{"compound": "V2FeNiS2", "space_group": "Pm, monoclinic", "method": "GGA-PBE", "average of the 8 shortest interatomic distances from the V site [Å]": 2.550}